Computed values

| compound | case | theory | remark | result |
|---|---|---|---|---|
| PtF6 adsorbed on Si-terminated PtSi(011) (axes b < a < c) precovered with 3.8 CH3 per nm² | slab area 1.58 × 10⁻¹⁴ cm² per cell | rev-vdW-DF2 | an adsorbed state may be short-lived; it may split as it lands | nearest surface Si distance from adsorbate F 1.68 Å; largest Pt-F bond length inside the adsorbate 2.20 Å |
| RhF6 adsorbate on RhSi(011) in the MnP structure type (axis setting b < a < c), Si-terminated and precovered with 12.6 Si atoms per nm² | slab area 1.58 × 10⁻¹⁴ cm² per cell | rev-vdW-DF2 | the surface itself rearranges; the layer rearranges into a higher form than its reference, and a lower one may exist; an adsorbed state may be short-lived; it may split as it lands; the search may have missed a lower arrangement of the layer | nearest surface Si distance from adsorbate F 1.68 Å; largest Rh-F bond length inside the adsorbate 2.26 Å |